Relaxed structures from a DFT study of Si on Ni's site at the 1/2⟨110⟩ edge dislocation in Ni (Fm-3m)

They can include metastable forms and reference structures, such as a clean host or a free molecule. Learned potentials proposed many of the starting structures, and made any amorphous part.

The defect in the dipole's cell (Ni743Si, net moment 475.8 μB), relaxed in RPBE with the first 500 atoms held:
744
Lattice="39.1815 0 0 0.065 24.6281 2.177 0 0 8.7077" pbc="T T T"
Ni 5.108 1.244 0.644
Ni 7.734 1.296 0.631
Ni 10.379 1.299 0.629
Ni 13.014 1.258 0.639
Ni 31.193 6.863 0.636
Ni 33.701 6.915 0.635
Ni 36.202 7.001 0.634
Ni 38.684 7.111 0.64
Ni 26.06 0.731 0.725
Ni 28.665 0.705 0.728
Ni 31.269 0.728 0.726
Ni 23.46 0.802 0.715
Ni 33.866 0.796 0.716
Ni 20.858 0.911 0.698
Ni 36.464 0.9 0.699
Ni 18.248 1.038 0.679
Ni 39.068 1.021 0.682
Ni 2.495 1.144 0.663
Ni 15.633 1.165 0.658
Ni 1.95 7.242 0.672
Ni 16.267 7.271 0.694
Ni 4.35 7.377 0.751
Ni 13.881 7.39 0.792
Ni 6.726 7.414 0.866
Ni 9.112 7.386 0.933
Ni 11.504 7.396 0.901
Ni 17.029 3.124 1.344
Ni 3.725 3.226 1.322
Ni 14.4 3.247 1.309
Ni 6.372 3.305 1.284
Ni 9.052 3.316 1.261
Ni 11.738 3.307 1.273
Ni 24.807 2.797 1.403
Ni 27.382 2.752 1.409
Ni 29.956 2.751 1.409
Ni 32.53 2.794 1.404
Ni 22.227 2.881 1.39
Ni 35.106 2.874 1.392
Ni 19.637 2.994 1.37
Ni 37.691 2.981 1.375
Ni 1.107 3.103 1.352
Ni 32.411 8.943 1.363
Ni 34.887 9.013 1.372
Ni 37.35 9.117 1.386
Ni 0.614 9.246 1.412
Ni 34.765 15.207 1.408
Ni 3.046 9.382 1.454
Ni 15.171 9.404 1.471
Ni 5.475 9.473 1.51
Ni 12.743 9.474 1.529
Ni 37.196 15.342 1.452
Ni 0.458 15.472 1.48
Ni 2.919 15.581 1.495
Ni 5.393 15.655 1.505
Ni 7.874 15.692 1.512
Ni 10.355 15.694 1.513
Ni 12.835 15.663 1.506
Ni 7.901 9.487 1.557
Ni 10.321 9.48 1.565
Ni 7.706 5.32 1.839
Ni 10.4 5.315 1.826
Ni 4.979 5.29 1.928
Ni 13.115 5.297 1.888
Ni 18.449 5.08 2.047
Ni 2.304 5.186 2.016
Ni 15.824 5.208 1.991
Ni 26.131 4.813 2.101
Ni 28.675 4.793 2.104
Ni 31.219 4.811 2.102
Ni 23.583 4.872 2.093
Ni 33.765 4.868 2.095
Ni 21.026 4.964 2.076
Ni 36.318 4.956 2.081
Ni 38.884 5.065 2.058
Ni 33.618 11.035 2.101
Ni 36.073 11.129 2.122
Ni 38.519 11.255 2.146
Ni 6.521 23.87 2.143
Ni 9.123 23.899 2.14
Ni 11.729 23.88 2.143
Ni 1.777 11.389 2.175
Ni 4.22 11.498 2.208
Ni 13.998 11.509 2.219
Ni 6.668 11.551 2.242
Ni 35.863 17.345 2.189
Ni 38.304 17.478 2.225
Ni 1.602 17.592 2.234
Ni 4.101 17.68 2.233
Ni 6.608 17.737 2.232
Ni 11.627 17.743 2.233
Ni 9.118 17.758 2.233
Ni 30.05 23.306 2.238
Ni 32.679 23.351 2.227
Ni 35.293 23.446 2.207
Ni 37.903 23.568 2.189
Ni 1.325 23.69 2.171
Ni 16.931 23.709 2.169
Ni 3.924 23.797 2.155
Ni 14.329 23.814 2.152
Ni 9.111 11.559 2.261
Ni 11.552 11.55 2.251
Ni 1.19 1.083 2.85
Ni 16.941 1.103 2.846
Ni 3.801 1.199 2.83
Ni 14.324 1.217 2.825
Ni 6.419 1.277 2.813
Ni 9.055 1.302 2.806
Ni 11.7 1.285 2.81
Ni 29.938 6.85 2.813
Ni 32.447 6.885 2.813
Ni 34.953 6.954 2.812
Ni 37.446 7.053 2.812
Ni 0.732 7.174 2.829
Ni 17.476 7.196 2.843
Ni 34.812 13.142 2.85
Ni 27.362 0.712 2.904
Ni 29.968 0.711 2.905
Ni 24.76 0.761 2.898
Ni 32.568 0.757 2.899
Ni 35.164 0.845 2.885
Ni 22.16 0.853 2.884
Ni 19.554 0.973 2.865
Ni 37.765 0.959 2.868
Ni 3.156 7.313 2.882
Ni 15.07 7.342 2.914
Ni 37.253 13.266 2.881
Ni 0.512 13.399 2.909
Ni 2.961 13.516 2.931
Ni 5.305 19.762 2.947
Ni 7.85 19.805 2.942
Ni 10.393 19.809 2.942
Ni 12.938 19.773 2.947
Ni 5.539 7.412 2.986
Ni 12.693 7.405 3.028
Ni 5.42 13.593 2.951
Ni 7.882 13.627 2.967
Ni 10.342 13.628 2.97
Ni 12.802 13.6 2.956
Ni 36.792 19.465 3.01
Ni 0.195 19.583 2.977
Ni 2.755 19.685 2.958
Ni 7.917 7.398 3.088
Ni 10.31 7.385 3.107
Ni 34.149 19.347 3.078
Ni 7.709 3.316 3.446
Ni 10.396 3.313 3.439
Ni 38.988 3.041 3.541
Ni 18.335 3.058 3.535
Ni 2.413 3.166 3.515
Ni 15.718 3.189 3.505
Ni 5.044 3.275 3.48
Ni 13.074 3.287 3.467
Ni 33.65 8.973 3.544
Ni 28.669 2.746 3.586
Ni 23.518 2.835 3.574
Ni 26.095 2.769 3.584
Ni 31.243 2.767 3.585
Ni 33.817 2.83 3.576
Ni 20.934 2.935 3.558
Ni 36.397 2.925 3.561
Ni 36.121 9.061 3.555
Ni 38.576 9.179 3.574
Ni 1.832 9.315 3.608
Ni 35.98 15.273 3.609
Ni 38.416 15.409 3.645
Ni 3.975 21.765 3.647
Ni 6.55 21.832 3.638
Ni 11.697 21.841 3.638
Ni 14.274 21.78 3.647
Ni 9.123 21.859 3.636
Ni 4.26 9.437 3.658
Ni 13.957 9.45 3.677
Ni 6.689 9.487 3.714
Ni 9.111 9.482 3.743
Ni 11.531 9.481 3.729
Ni 1.686 15.53 3.666
Ni 4.155 15.623 3.677
Ni 6.633 15.678 3.686
Ni 9.115 15.697 3.69
Ni 11.595 15.683 3.687
Ni 32.739 21.32 3.747
Ni 35.373 21.423 3.711
Ni 37.983 21.548 3.684
Ni 1.394 21.666 3.663
Ni 9.055 5.318 4.001
Ni 11.751 5.312 4.023
Ni 6.346 5.315 4.052
Ni 14.48 5.262 4.12
Ni 19.742 5.019 4.241
Ni 37.598 5.008 4.248
Ni 0.997 5.125 4.218
Ni 17.145 5.144 4.201
Ni 3.63 5.245 4.156
Ni 24.858 4.838 4.275
Ni 27.404 4.798 4.28
Ni 29.947 4.797 4.28
Ni 32.491 4.835 4.277
Ni 22.306 4.915 4.263
Ni 35.04 4.909 4.266
Ni 34.847 11.077 4.288
Ni 37.297 11.19 4.31
Ni 0.557 11.322 4.337
Ni 34.66 17.274 4.329
Ni 2.625 23.747 4.339
Ni 5.222 23.839 4.325
Ni 15.63 23.765 4.337
Ni 7.821 23.89 4.318
Ni 10.426 23.895 4.318
Ni 13.029 23.852 4.323
Ni 2.998 11.449 4.368
Ni 5.444 11.532 4.402
Ni 12.774 11.536 4.413
Ni 7.89 11.559 4.431
Ni 10.331 11.557 4.436
Ni 37.078 17.414 4.389
Ni 0.359 17.538 4.409
Ni 2.849 17.64 4.411
Ni 5.354 17.713 4.409
Ni 12.881 17.723 4.41
Ni 7.863 17.752 4.409
Ni 10.373 17.755 4.41
Ni 31.367 23.322 4.411
Ni 33.986 23.393 4.394
Ni 36.598 23.506 4.375
Ni 18.234 23.647 4.355
Ni 39.206 23.63 4.357
Ni 18.248 1.038 5.032
Ni 39.068 1.021 5.036
Ni 2.495 1.144 5.017
Ni 5.109 1.244 4.998
Ni 15.633 1.165 5.012
Ni 7.734 1.296 4.985
Ni 10.379 1.299 4.983
Ni 13.014 1.258 4.993
Ni 31.193 6.863 4.99
Ni 33.701 6.915 4.989
Ni 36.202 7.001 4.988
Ni 38.684 7.111 4.994
Ni 1.95 7.242 5.026
Ni 16.267 7.271 5.048
Ni 36.033 13.2 5.043
Ni 26.06 0.731 5.079
Ni 28.665 0.706 5.082
Ni 31.269 0.728 5.08
Ni 23.46 0.802 5.069
Ni 33.866 0.796 5.069
Ni 20.858 0.911 5.052
Ni 36.464 0.9 5.053
Ni 4.35 7.376 5.105
Ni 13.881 7.39 5.146
Ni 38.473 13.333 5.073
Ni 1.735 13.461 5.097
Ni 4.189 13.56 5.118
Ni 6.651 13.615 5.137
Ni 9.112 13.63 5.148
Ni 11.572 13.618 5.142
Ni 1.477 19.636 5.143
Ni 4.031 19.727 5.128
Ni 14.212 19.741 5.128
Ni 6.578 19.788 5.12
Ni 9.122 19.812 5.119
Ni 11.665 19.796 5.121
Ni 6.726 7.414 5.22
Ni 35.48 19.403 5.214
Ni 38.089 19.525 5.168
Ni 9.112 7.386 5.287
Ni 11.504 7.395 5.255
Ni 6.372 3.305 5.638
Ni 9.051 3.316 5.615
Ni 11.738 3.307 5.626
Ni 22.227 2.881 5.744
Ni 35.106 2.874 5.746
Ni 19.637 2.994 5.724
Ni 37.691 2.981 5.728
Ni 1.107 3.103 5.706
Ni 17.029 3.124 5.698
Ni 3.725 3.226 5.675
Ni 14.4 3.247 5.663
Ni 32.411 8.943 5.716
Ni 34.887 9.013 5.726
Ni 37.35 9.117 5.739
Ni 24.807 2.797 5.757
Ni 27.382 2.752 5.762
Ni 29.956 2.751 5.763
Ni 32.53 2.794 5.758
Ni 0.614 9.246 5.765
Ni 3.046 9.382 5.808
Ni 15.171 9.404 5.825
Ni 34.765 15.207 5.761
Ni 37.196 15.342 5.806
Ni 0.458 15.472 5.834
Ni 2.919 15.581 5.849
Ni 0.1 21.609 5.85
Ni 2.686 21.719 5.832
Ni 15.564 21.736 5.831
Ni 5.263 21.803 5.819
Ni 12.985 21.815 5.818
Ni 7.837 21.851 5.813
Ni 10.41 21.855 5.814
Ni 5.475 9.473 5.864
Ni 7.901 9.487 5.911
Ni 10.321 9.48 5.919
Ni 12.743 9.474 5.883
Ni 5.393 15.655 5.858
Ni 7.874 15.692 5.866
Ni 10.355 15.694 5.867
Ni 12.835 15.663 5.86
Ni 34.06 21.365 5.905
Ni 36.681 21.485 5.874
Ni 7.706 5.32 6.193
Ni 10.4 5.315 6.18
Ni 13.115 5.297 6.241
Ni 15.824 5.208 6.345
Ni 4.98 5.29 6.282
Ni 23.583 4.872 6.447
Ni 33.765 4.868 6.449
Ni 21.026 4.964 6.43
Ni 36.318 4.956 6.435
Ni 18.449 5.08 6.401
Ni 38.884 5.065 6.412
Ni 2.304 5.186 6.37
Ni 26.131 4.813 6.455
Ni 28.675 4.793 6.458
Ni 31.219 4.811 6.456
Ni 33.618 11.035 6.455
Ni 36.073 11.129 6.476
Ni 38.519 11.255 6.5
Ni 1.777 11.389 6.529
Ni 35.863 17.345 6.543
Ni 37.903 23.568 6.542
Ni 1.325 23.69 6.525
Ni 16.931 23.709 6.523
Ni 3.924 23.797 6.508
Ni 14.329 23.814 6.506
Ni 6.521 23.87 6.497
Ni 9.123 23.899 6.494
Ni 11.729 23.88 6.496
Ni 4.22 11.498 6.562
Ni 13.998 11.509 6.572
Ni 6.668 11.551 6.596
Ni 9.111 11.559 6.614
Ni 11.552 11.55 6.605
Ni 38.304 17.478 6.579
Ni 1.602 17.592 6.588
Ni 4.101 17.68 6.587
Ni 6.608 17.737 6.586
Ni 11.627 17.743 6.587
Ni 9.118 17.758 6.587
Ni 30.05 23.306 6.592
Ni 32.679 23.351 6.581
Ni 35.293 23.446 6.561
Ni 35.164 0.845 7.239
Ni 22.16 0.853 7.238
Ni 19.554 0.973 7.219
Ni 37.765 0.959 7.222
Ni 1.19 1.083 7.204
Ni 16.941 1.103 7.2
Ni 3.801 1.199 7.184
Ni 14.324 1.217 7.179
Ni 6.419 1.277 7.167
Ni 9.056 1.302 7.16
Ni 11.699 1.285 7.164
Ni 29.938 6.85 7.167
Ni 32.447 6.885 7.167
Ni 34.953 6.954 7.166
Ni 37.446 7.053 7.167
Ni 0.732 7.174 7.183
Ni 17.476 7.196 7.197
Ni 3.156 7.313 7.236
Ni 34.812 13.142 7.204
Ni 37.253 13.266 7.235
Ni 27.362 0.712 7.258
Ni 29.968 0.711 7.259
Ni 24.76 0.761 7.252
Ni 32.568 0.757 7.253
Ni 15.07 7.342 7.268
Ni 5.539 7.412 7.34
Ni 0.512 13.399 7.263
Ni 2.961 13.516 7.285
Ni 5.42 13.593 7.305
Ni 7.882 13.627 7.321
Ni 10.342 13.628 7.324
Ni 12.802 13.6 7.31
Ni 0.195 19.583 7.331
Ni 2.755 19.685 7.312
Ni 5.305 19.762 7.3
Ni 7.85 19.805 7.296
Ni 10.393 19.809 7.296
Ni 12.938 19.773 7.301
Ni 7.917 7.398 7.442
Ni 12.694 7.405 7.382
Ni 34.149 19.347 7.432
Ni 36.792 19.465 7.364
Ni 10.31 7.385 7.461
Ni 5.044 3.275 7.834
Ni 7.709 3.316 7.8
Ni 10.396 3.314 7.793
Ni 13.074 3.287 7.821
Ni 28.669 2.746 7.94
Ni 23.518 2.835 7.928
Ni 26.095 2.769 7.938
Ni 31.243 2.767 7.939
Ni 33.817 2.83 7.93
Ni 20.934 2.935 7.912
Ni 36.397 2.925 7.915
Ni 38.988 3.041 7.895
Ni 18.335 3.058 7.889
Ni 2.413 3.167 7.869
Ni 15.718 3.19 7.859
Ni 33.65 8.973 7.898
Ni 36.121 9.061 7.909
Ni 38.576 9.179 7.928
Ni 1.832 9.315 7.962
Ni 4.26 9.437 8.012
Ni 13.957 9.45 8.031
Ni 35.98 15.273 7.963
Ni 38.416 15.409 7.999
Ni 1.686 15.53 8.02
Ni 4.155 15.623 8.031
Ni 6.633 15.678 8.04
Ni 9.115 15.697 8.045
Ni 11.595 15.683 8.042
Ni 37.984 21.548 8.038
Ni 1.394 21.666 8.017
Ni 3.975 21.765 8.001
Ni 6.55 21.832 7.992
Ni 11.697 21.841 7.992
Ni 14.274 21.78 8.001
Ni 9.123 21.859 7.99
Ni 6.689 9.487 8.068
Ni 9.111 9.482 8.098
Ni 11.531 9.481 8.083
Ni 32.739 21.32 8.101
Ni 35.373 21.423 8.065
Ni 6.346 5.315 8.406
Ni 9.054 5.318 8.355
Ni 11.751 5.312 8.377
Ni 3.63 5.245 8.51
Ni 14.48 5.262 8.474
Ni 24.858 4.838 8.629
Ni 27.404 4.798 8.634
Ni 29.947 4.797 8.635
Ni 32.491 4.835 8.631
Ni 22.306 4.915 8.617
Ni 35.04 4.909 8.62
Ni 19.742 5.019 8.595
Ni 37.598 5.008 8.602
Ni 0.997 5.125 8.572
Ni 17.145 5.144 8.556
Ni 34.847 11.077 8.642
Ni 37.297 11.19 8.664
Ni 0.557 11.322 8.691
Ni 2.998 11.449 8.722
Ni 34.66 17.274 8.683
Ni 37.078 17.414 8.743
Ni 33.986 23.393 8.749
Ni 36.598 23.506 8.729
Ni 18.234 23.647 8.709
Ni 39.206 23.63 8.711
Ni 2.625 23.747 8.694
Ni 5.222 23.839 8.679
Ni 15.63 23.765 8.691
Ni 7.821 23.89 8.672
Ni 10.426 23.895 8.672
Ni 13.029 23.852 8.677
Ni 5.444 11.532 8.757
Ni 12.774 11.536 8.767
Ni 7.89 11.559 8.785
Ni 10.331 11.557 8.79
Ni 0.359 17.538 8.763
Ni 2.85 17.64 8.765
Ni 5.354 17.713 8.763
Ni 12.881 17.723 8.764
Ni 7.863 17.752 8.763
Ni 10.373 17.755 8.764
Ni 31.367 23.322 8.765
Ni 36.033 13.2 9.397
Ni 38.473 13.333 9.427
Ni 1.735 13.461 9.452
Ni 4.189 13.56 9.472
Ni 6.651 13.615 9.491
Ni 9.112 13.63 9.502
Ni 11.572 13.618 9.496
Ni 38.089 19.525 9.522
Ni 1.477 19.636 9.497
Ni 4.031 19.727 9.482
Ni 14.212 19.741 9.482
Ni 6.578 19.788 9.475
Ni 9.121 19.812 9.473
Ni 11.665 19.796 9.475
Ni 35.48 19.403 9.569
Ni 36.681 21.485 10.228
Ni 0.1 21.609 10.204
Ni 2.686 21.719 10.186
Ni 15.564 21.736 10.185
Ni 5.263 21.803 10.173
Ni 12.985 21.815 10.173
Ni 7.837 21.851 10.168
Ni 10.41 21.855 10.168
Ni 34.06 21.365 10.259
Ni 28.683 6.847 0.636
Ni 23.667 6.921 0.635
Ni 26.173 6.865 0.636
Ni 21.171 7.01 0.636
Ni 18.698 7.128 0.649
Ni 24.97 8.948 1.363
Ni 27.449 8.913 1.356
Ni 29.93 8.911 1.356
Ni 22.498 9.021 1.375
Ni 20.04 9.131 1.393
Ni 17.6 9.268 1.424
Ni 32.334 15.127 1.351
Ni 22.642 15.214 1.4
Ni 20.214 15.354 1.451
Ni 17.77 15.489 1.48
Ni 15.309 15.595 1.496
Ni 28.7 17.219 1.932
Ni 26.311 17.205 1.977
Ni 31.09 17.193 1.988
Ni 23.775 11.041 2.104
Ni 26.233 10.99 2.083
Ni 28.694 10.975 2.073
Ni 31.155 10.986 2.083
Ni 21.323 11.139 2.126
Ni 23.935 17.227 2.098
Ni 33.467 17.216 2.102
Ni 18.88 11.273 2.151
Ni 16.442 11.41 2.183
Ni 21.545 17.351 2.183
Ni 19.11 17.492 2.223
Ni 16.633 17.608 2.233
Ni 14.134 17.693 2.233
Ni 27.404 23.308 2.239
Ni 24.772 23.355 2.228
Ni 22.154 23.455 2.208
Ni 19.54 23.581 2.187
Ni 24.92 6.888 2.812
Ni 27.428 6.852 2.812
Ni 22.417 6.961 2.812
Ni 19.93 7.065 2.817
Ni 27.477 13.05 2.787
Ni 29.918 13.046 2.788
Ni 25.033 13.076 2.811
Ni 32.364 13.067 2.815
Ni 22.588 13.152 2.85
Ni 20.15 13.28 2.884
Ni 17.71 13.417 2.912
Ni 15.261 13.531 2.935
Ni 20.641 19.476 3.016
Ni 18.052 19.599 2.979
Ni 15.489 19.701 2.958
Ni 23.294 19.355 3.09
Ni 26.022 19.293 3.19
Ni 28.723 19.287 3.221
Ni 31.426 19.287 3.182
Ni 26.209 8.926 3.536
Ni 28.689 8.908 3.531
Ni 31.17 8.923 3.535
Ni 23.733 8.979 3.545
Ni 26.281 15.125 3.493
Ni 28.7 15.124 3.476
Ni 31.121 15.117 3.501
Ni 21.267 9.072 3.559
Ni 18.818 9.198 3.583
Ni 16.385 9.341 3.622
Ni 23.853 15.163 3.551
Ni 33.55 15.156 3.557
Ni 21.426 15.282 3.61
Ni 18.992 15.424 3.645
Ni 16.541 15.546 3.666
Ni 14.073 15.634 3.678
Ni 22.068 21.431 3.715
Ni 19.453 21.562 3.685
Ni 16.857 21.683 3.663
Ni 24.708 21.324 3.752
Ni 27.382 21.291 3.781
Ni 30.069 21.288 3.779
Ni 27.504 17.217 4.12
Ni 29.898 17.21 4.126
Ni 25.123 17.196 4.209
Ni 32.279 17.189 4.221
Ni 25.005 11.011 4.27
Ni 27.465 10.979 4.253
Ni 29.925 10.977 4.253
Ni 32.387 11.005 4.268
Ni 22.546 11.085 4.293
Ni 20.1 11.204 4.315
Ni 17.661 11.344 4.344
Ni 22.746 17.276 4.322
Ni 15.22 11.467 4.377
Ni 20.334 17.424 4.386
Ni 17.875 17.553 4.408
Ni 15.385 17.654 4.41
Ni 26.085 23.325 4.412
Ni 28.727 23.302 4.417
Ni 23.462 23.399 4.395
Ni 20.846 23.517 4.375
Ni 28.682 6.847 4.99
Ni 23.667 6.921 4.989
Ni 26.173 6.865 4.989
Ni 21.171 7.009 4.99
Ni 18.699 7.129 5.003
Ni 28.697 13.047 4.961
Ni 23.811 13.1 5
Ni 26.256 13.057 4.974
Ni 31.14 13.051 4.976
Ni 33.588 13.097 5.01
Ni 21.37 13.211 5.046
Ni 18.932 13.35 5.076
Ni 16.487 13.479 5.101
Ni 14.032 13.571 5.123
Ni 16.768 19.653 5.144
Ni 21.96 19.412 5.223
Ni 19.342 19.539 5.172
Ni 24.661 19.314 5.321
Ni 32.793 19.306 5.308
Ni 27.376 19.291 5.393
Ni 30.069 19.284 5.389
Ni 24.97 8.947 5.718
Ni 27.449 8.914 5.71
Ni 29.93 8.911 5.71
Ni 22.498 9.02 5.729
Ni 20.04 9.132 5.747
Ni 25.064 15.133 5.703
Ni 27.487 15.124 5.659
Ni 29.909 15.119 5.66
Ni 32.335 15.127 5.704
Ni 17.6 9.269 5.778
Ni 22.65 15.213 5.774
Ni 20.216 15.353 5.806
Ni 17.771 15.488 5.834
Ni 15.309 15.595 5.849
Ni 26.042 21.303 5.946
Ni 31.408 21.295 5.942
Ni 23.385 21.37 5.909
Ni 20.758 21.496 5.876
Ni 18.153 21.625 5.85
Ni 28.726 21.289 5.962
Ni 26.312 17.212 6.328
Ni 28.702 17.218 6.288
Ni 31.09 17.193 6.342
Ni 26.235 10.989 6.436
Ni 28.694 10.975 6.427
Ni 31.155 10.986 6.436
Ni 23.775 11.045 6.458
Ni 21.322 11.139 6.479
Ni 18.88 11.274 6.506
Ni 16.442 11.41 6.537
Ni 23.933 17.213 6.451
Ni 33.467 17.216 6.456
Ni 21.543 17.359 6.535
Ni 19.54 23.582 6.542
Ni 19.109 17.491 6.579
Ni 16.633 17.608 6.587
Ni 14.134 17.693 6.587
Ni 27.404 23.309 6.593
Ni 24.772 23.355 6.582
Ni 22.154 23.454 6.562
Ni 29.917 13.046 7.141
Ni 27.475 13.05 7.14
Ni 24.919 6.889 7.166
Ni 27.428 6.852 7.166
Ni 22.417 6.961 7.166
Ni 19.93 7.065 7.171
Ni 25.029 13.083 7.169
Ni 32.364 13.067 7.169
Ni 22.596 13.163 7.208
Ni 20.152 13.28 7.237
Ni 17.711 13.417 7.265
Ni 15.261 13.531 7.289
Ni 18.051 19.599 7.333
Ni 15.489 19.701 7.312
Ni 23.298 19.352 7.444
Ni 20.643 19.477 7.371
Ni 26.019 19.293 7.547
Ni 31.426 19.287 7.536
Ni 28.721 19.286 7.576
Ni 26.254 15.121 7.849
Ni 28.696 15.123 7.83
Ni 26.209 8.926 7.89
Ni 28.689 8.908 7.885
Ni 31.171 8.923 7.889
Ni 23.732 8.981 7.9
Ni 21.267 9.072 7.914
Ni 18.818 9.197 7.937
Ni 31.118 15.117 7.855
Si 23.857 15.164 7.906
Ni 33.548 15.156 7.91
Ni 16.385 9.34 7.976
Ni 21.457 15.279 7.96
Ni 18.998 15.424 7.998
Ni 16.545 15.546 8.019
Ni 14.075 15.634 8.032
Ni 19.453 21.562 8.039
Ni 16.857 21.683 8.017
Ni 24.707 21.324 8.105
Ni 27.381 21.291 8.135
Ni 30.069 21.288 8.133
Ni 22.069 21.43 8.068
Ni 27.503 17.215 8.474
Ni 29.898 17.21 8.48
Ni 25.003 11.012 8.622
Ni 27.464 10.979 8.605
Ni 29.925 10.977 8.607
Ni 32.387 11.005 8.622
Ni 22.548 11.088 8.644
Ni 25.122 17.19 8.564
Ni 32.278 17.189 8.575
Ni 20.1 11.203 8.667
Ni 17.661 11.343 8.698
Ni 15.22 11.467 8.731
Ni 22.749 17.27 8.672
Ni 20.336 17.423 8.74
Ni 23.462 23.399 8.749
Ni 20.846 23.517 8.728
Ni 17.876 17.553 8.762
Ni 15.385 17.654 8.764
Ni 26.085 23.325 8.766
Ni 28.727 23.302 8.771
Ni 28.698 13.047 9.313
Ni 26.26 13.05 9.332
Ni 31.14 13.051 9.33
Ni 23.81 13.114 9.356
Ni 33.588 13.097 9.363
Ni 21.363 13.205 9.403
Ni 18.93 13.351 9.428
Ni 16.487 13.479 9.454
Ni 14.032 13.571 9.477
Ni 19.342 19.539 9.525
Ni 16.768 19.653 9.498
Ni 21.959 19.413 9.579
Ni 24.653 19.311 9.673
Ni 27.376 19.289 9.746
Ni 30.069 19.284 9.742
Ni 32.793 19.306 9.662
Ni 25.057 15.136 10.035
Ni 27.486 15.124 10.01
Ni 29.908 15.119 10.014
Ni 20.759 21.495 10.229
Ni 18.153 21.625 10.204
Ni 26.04 21.3 10.299
Ni 28.726 21.289 10.316
Ni 31.408 21.295 10.296
Ni 23.384 21.372 10.263
